According to SevenNet-0 (machine-learned potential), monoclinic Sc2In4O9 (space group Cm) has a speed of sound (shear waves, polycrystal) of 2.580 km/s and a Debye characteristic temperature from elastic data of 375.0 K.